Formula, Space group, System, Theory, Remark, Result
β-Si3N4, P63/m, "Ta on Si's site, charge 0, spin 1/2, about Cs symmetry, nucleus: N with 2 Si at 1.72 Å and 1 Ta at 2.01 Å, 2.01 Å from the atom with the most spin", r²SCAN on HSE06 geometries, in a test radical the isotropic part was over 25% off the all-electron value, isotropic ¹⁴N hyperfine coupling a 0.99 MHz; axial ¹⁴N hyperfine coupling b (A∥ = a + 2b) 2.15 MHz
a-In-Zn-O (cation ratio In:Zn = 2:1), -, "In atom (bonded to 5 O at 2.06 to 2.23 Å), no defects, quench #2", r²SCAN with semicore states, "such values missed their lab check, which had only other elements; a learned potential made the glass", quadrupole coupling C_Q of ¹¹⁵In 265 MHz
wurtzite BeO, "P6_3mc, no. 186", N_O center, DD-RSH-CAM, -, "distance from the N atom to its nearest neighbour, O (charge +2) 1.42 Å; displacement of the N atom from the lattice site (charge +2) 0.74 Å; distance from the N atom to its nearest neighbour, Be (charge +1) 1.71 Å; displacement of the N atom from the lattice site (charge +1) 0.22 Å; distance from the N atom to its nearest neighbour, Be (charge 0) 1.65 Å; displacement of the N atom from the lattice site (charge 0) 0.15 Å"
gaseous MoCl3⁺, -, "triplet, cation of: molybdenum trichloride", ωB97X-D3(BJ), -, zero-point energy 0.103 eV
the reaction CHICO* + O* → CICO* + OH* on Ru(0001), -, -, harmonic transition-state theory on optB88-vdW//rev-vdW-DF2, the same calculation in rev-vdW-DF2 missed its lab check on barriers; further bonds break past the saddle, "log10 of the forward rate constant in s⁻¹ (200 °C, per site at unit coverages) -27.9; log10 of the forward rate constant in s⁻¹ (300 °C, per site at unit coverages) -20.3; log10 of the forward rate constant in s⁻¹ (400 °C, per site at unit coverages) -14.9"
"Ge(100)-(2×1) with every dimer capped by one OH and one H, the OH groups aligned on one side of the row", -, "B atom (in BCl2; bonded to 2 Cl, and to O of the surface) of the adsorbed product of the step O-H* + BCl3 → O-BCl2* + HCl, adsorbed at a surface density of 0.78 × 10¹⁴ per cm²", PBEsol ΔSCF on r²SCAN+rVV10 geometries, "its lab check passed, but had no case like this; the product may have lower forms; less sure, as electrons probably drifted into a level that the hole pulls down", "core-level B 1s binding energy (from the vacuum level of the adsorbate-free surface, calibrated to one measured line) 197.22 eV"
a-In-Zn-O (cation ratio In:Zn = 1:2), -, "Zn atom (bonded to 4 O; 2.47 Å from the defect) at interstitial H (charge +1; as a hydroxyl; nearest metals Zn at 2.5 Å, In at 2.5 Å, In at 2.7 Å, In at 2.7 Å and In at 2.8 Å)", DFT-r2SCAN, "not checked against measurements; a learned potential made the glass; without the cell's charged background, about 0.2 eV higher per unit of positive charge; with the core hole its sign may differ", initial-state Zn 1s binding-energy shift (relative to its element's mean in the defect-free film) -0.07 eV; initial-state Zn 1s binding-energy shift (relative to the same atom without the defect) 0.26 eV
adlayer of Cp on Si-terminated HfSi(210) (axes b < c < a), -, cell cross-section 2.14 nm^2, rev-vdW-DF2, -, work function (1.9 per nm²) 4.04 eV; mean Bader charge per adsorbate (1.9 per nm²) -0.54 e; work function (2.3 per nm²) 4.02 eV; mean Bader charge per adsorbate (2.3 per nm²) -0.55 e; work function (2.8 per nm²) 3.98 eV; mean Bader charge per adsorbate (2.8 per nm²) -0.56 e
clean CoSi2(111) with the surface stacking sequence Si/Co/Si, -, "C atom (bonded to H, N and C; one of 2 alike) of intact adsorbed pyridine, adsorbed at a surface density of 0.91 × 10¹⁴ per cm²", PBEsol ΔSCF on r²SCAN+rVV10 geometries, "its lab check passed, but had no case like this", "core-level C 1s binding energy (from the Fermi level, calibrated to one measured line) 285.17 eV"
abstraction Al(C2H5)3(g) + CH3(g) → Al(C2H4)(C2H5)2(g) + CH4(g), -, -, transition-state theory with Eckart tunneling on ωB97M-V//ωB97X-D3(BJ), -, "log10 of the rate constant in cm³ molecule⁻¹ s⁻¹ (100 °C, high-pressure limit) -18.4; log10 of the rate constant in cm³ molecule⁻¹ s⁻¹ (200 °C, high-pressure limit) -17.4; log10 of the rate constant in cm³ molecule⁻¹ s⁻¹ (300 °C, high-pressure limit) -16.7; log10 of the rate constant in cm³ molecule⁻¹ s⁻¹ (400 °C, high-pressure limit) -16.1"
monoclinic HfO2, -, "Mo_i center, total spin moment of 1 μB in the +3 charge state and 2 μB in the +2 charge state, with a metastable structure in the +3 charge state", DFT-HSE06, such energies were too low in their lab check, vertical emission energy if radiative (electron capture at charge +3) 2.17 eV; vertical photoionization energy (electron release from charge +2) 4.09 eV
a-In–Ga–Zn–O with cation ratio In:Ga:Zn = 4:2:3, -, "O atom (bonded to 1 In, 1 Ga and 1 Zn at 1.95 to 2.10 Å), no defects, quench #2", r²SCAN with semicore states, such values missed their lab check; a learned potential made the glass, quadrupole coupling C_Q of ¹⁷O 5.17 MHz
hydroxylated monoclinic ZrO2 (-111) surface with a bridging OH density of 4.5 nm⁻², -, "reaction [C5H7O2]* + MoCl5 → Cl* + [C5H7O2]MoCl4* at a full inhibitor layer of acetylacetone (enol) (bound by Hacac + OH* → C5H7O2* + H2O; 3.0 per nm²), less one molecule per cell,, simulation cell cross-section 1.33 nm²", HSE06-D3(BJ)//r²SCAN+rVV10, not checked against measurements; other bonds change too; the reference layer relaxed to a lower form, reaction energy (from the separated reactants to the adsorbed products) -0.31 eV
the gas-phase dissociative electron attachment e⁻ + In(O)H → InH⁻ + O, -, -, PBE0-D3(BJ)//ωB97X-D3(BJ), not checked against measurements, thermochemical threshold energy at 0 K 2.87 eV
bare TiN(100), -, "reaction MoO2Cl* → MoO2* + Cl* (further dissociation; following MoO2Cl2 → MoO2Cl* + Cl*; the grafted Mo is bonded to one N and one Ti of the surface), 1.16 nm² cell", rev-vdW-DF2//r²SCAN+rVV10, not checked against measurements; other bonds change too, reaction energy 0.93 eV
gas-phase reaction Y(iPr)Cl2 → YCl2 + iPr, -, -, PBE0-D3(BJ), not checked against measurements, bond dissociation enthalpy at 298 K 244.9 kJ/mol; reaction entropy at 298 K and 1 bar 183 J/(mol K)
gaseous HfF4, -, name: hafnium tetrafluoride, r²SCAN-D4//ωB97X-D3(BJ), not checked against measurements, vertical ionization energy 13.82 eV; adiabatic ionization energy 13.72 eV; adiabatic electron affinity 0.43 eV; anion vertical detachment energy 2.19 eV
one Mo atom on free-standing pristine monolayer h-BN, -, where it lands, r²SCAN+rVV10, -, Bader charge of Mo 0.06 e; Hirshfeld moment of Mo 5.71 μB; net spin moment 6 μB; shortest Mo-N distance 3.03 Å; shortest Mo-B distance 3.34 Å
single Co atom on free-standing monolayer 1H-WSe2 with one Se of the top layer substituted by O, -, -, r²SCAN+rVV10, not checked against measurements; assumes that the spin changes freely, barrier to pass through the sheet from where it lands (from above) 1.57 eV; barrier to pass through the sheet from where it lands (from below) 1.58 eV; barrier to pass through the sheet from its deepest site 1.68 eV
gaseous Pd(PMe3)2, -, -, PBE0-D3(BJ), -, dipole moment 0.01 D; HOMO energy -4.62 eV; calculated HOMO-LUMO gap 4.43 eV; zero-point energy 599.2 kJ/mol; standard entropy at 298 K 531 J/(mol K); harmonic wavenumber of the strongest infrared band 955 cm-1
gas-phase reaction SiI3N(CH3)2 → CH3NCH2 + SiHI3, -, -, CCSD(T)//PBE0-D3(BJ), not checked against measurements, reaction enthalpy at 298 K 163.2 kJ/mol
gas-phase reaction Mo(CO)5(SMe2) → Mo(CO)5 + Me2S, -, -, a collision-limit estimate on PBE0-D3(BJ), not checked against measurements, log10 of an upper bound on the high-pressure rate constant in s⁻¹ (200 °C) 3.2; log10 of an upper bound on the high-pressure rate constant in s⁻¹ (300 °C) 5.9; log10 of an upper bound on the high-pressure rate constant in s⁻¹ (400 °C) 7.8
gas-phase reaction ZrCp(OMe)3 → ZrCp(OMe)2 + OMe, -, -, PBE0-D3(BJ), -, Zr-O distance to the leaving ligand in the reactant 1.936 Å; total Wiberg-Mayer bond order to the leaving ligand 0.96; relaxed force constant of the bond that breaks 325 N/m; Bader charge on the leaving ligand in the reactant -0.66 e; electronic dissociation energy to unrelaxed fragments 476 kJ/mol
[Zn(C10H12N2O8)]²⁻(aq), -, "distorted octahedral, singlet, ligand bound by 2 amine N and 4 carboxyl O; ligand, in any protonation state: ethylenediaminetetraacetate", B3LYP-D4/C-PCM with no outer waters, -, zero-point energy 622.3 kJ/mol; coordination number of Zn 6
an isolated pair of neutral Na and Hf atoms, -, lowest electronic state found, scalar-relativistic r²SCAN, -, highest occupied orbital energy (1.2 Å apart) -2.42 eV; highest occupied orbital energy (1.3 Å apart) -2.76 eV; highest occupied orbital energy (1.4 Å apart) -2.90 eV; highest occupied orbital energy (1.5 Å apart) -3.02 eV; highest occupied orbital energy (1.6 Å apart) -2.94 eV; highest occupied orbital energy (1.8 Å apart) -2.84 eV
V-doped 2H-WS2 (P63/mmc) with 4.17% of W sites substituted (7.7×10²⁰ cm⁻³), -, "ordered uncharged dopants in a bulk layered crystal, r2SCAN+rVV10-optimized lattice of the undoped material, spin-orbit effects ignored", LAK on r²SCAN+rVV10 geometries, the same calculation in HSE06 missed its lab check, optical effective mass along c (undoped host with as many holes in rigid bands) 0.933 m_e; optical effective mass perpendicular to c (undoped host with as many holes in rigid bands) 0.716 m_e
isolated neutral Ga–Pb atom pair, -, "lowest-energy state found, μ > 0 for Pb(δ+) polarity", scalar-relativistic r²SCAN, -, dipole moment (0.35 Å apart) -0.89 D; dipole moment (0.4 Å apart) -3.28 D; dipole moment (0.45 Å apart) -3.25 D; dipole moment (0.5 Å apart) -2.93 D; dipole moment (0.6 Å apart) 1.62 D; dipole moment (0.7 Å apart) -1.03 D
the gas-phase reaction Fe(Me-amd)3 + H2O → Fe(OH)(Me-amd)2 + HMe-amd, -, "Me-amd: N,N'-dimethylacetamidinato", ωB97M-V//PBE0-D3(BJ), not checked against measurements; a ground state's spin is unsure, reaction enthalpy at 298 K 11.0 kJ/mol; Gibbs energy of reaction at 298 K and 1 bar 0.0 kJ/mol; Gibbs energy of reaction at 500 K and 1 bar -10 kJ/mol; Gibbs energy of reaction at 700 K and 1 bar -20 kJ/mol
wurtzite ZnO, "P6_3mc, no. 186", "Er_Zn center, charge state +1, free-carrier scattering neglected, defect concentration 1 × 10²⁰ cm⁻³", PBEsol (partly with r²SCAN force constants) + T-matrix and Boltzmann transport, the same calculation in r2SCAN missed its lab check on dopants that give free carriers; the defect's scattering is probably a little low, mean phonon-defect scattering rate from the force-constant change alone (1.5 THz) 47 ns⁻¹; mean phonon-defect scattering rate from the force-constant change alone (2 THz) 46 ns⁻¹; mean phonon-defect scattering rate from the force-constant change alone (3 THz) 29 ns⁻¹; mean phonon-defect scattering rate from the force-constant change alone (4 THz) 14 ns⁻¹
shorted metal-ferroelectric-metal structure of Pca2_1 Hf0.5Zr0.5O2(111) with Ru(0001) as top and bottom electrodes, -, "6 cation planes thick, ordered alloy, hcp Ru strained to fit the film, abrupt single-domain model, polarization counted from cubic fluorite, with 1/2 O removed and 1/2 N added for each outermost cation at its top interface, polarized toward the top interface, at the interface that the polarization points toward", r²SCAN+rVV10, not checked against measurements, distance from the film's outermost cations to the electrode's first plane 2.59 Å; buckling of the electrode's first plane 0.13 Å; Bader charge of the nearer half of the electrode 0.55 e/nm²; mean Bader charge of the film's outermost N -1.34 e; mean Bader charge of the film's outermost O -1.29 e; greatest height of the film's N beyond its outermost cations 1.26 Å
bulk Mo, Im-3m, etch reaction Mo(s) + Hhfac(g) → Mo(hfac)(g) + 0.5 H2(g), RPBE//r²SCAN+rVV10, only r2SCAN+rVV10 has a lab check's verdict, overall reaction energy per atom removed 3.80 eV
AlCl2F adsorbed on Al/Co-terminated CoAl(110), -, -, optB88-vdW//rev-vdW-DF2, "the same calculation in rev-vdW-DF2 missed its lab check; some starts fell apart, so it may be short-lived", "adsorption energy (negative if bound) -2.05 eV; formation energy (against Al(s), HCl(g), HF(g) and H2(g)) -5.60 eV"